Calculated properties

Formula & Space group & Method & ΔE$_{f}$ [eV per atom] \\
\hline
MgO$_{4}$Ti$_{2}$ & P2$_{1}$, no. 4 & r²SCAN+U & -3.1 \\